Formula & Symmetry & Functional & Minimum first-shell distance around Cs [Å] & First-shell Cs bond distance (max.) [Å] \\
\hline
Cs2PNO6 & Pm, no. 6 & DFT-PBEsol & 2.993 & 3.663 \\